Simulation summary

| Formula | System | Method | Theoretical Eg [eV] |
|---|---|---|---|
| Ge1 S3 Sc4 | (100) surface slab, ca. 8 Å thick, outermost scandium exchanged for yttrium | HSE | 0.00 |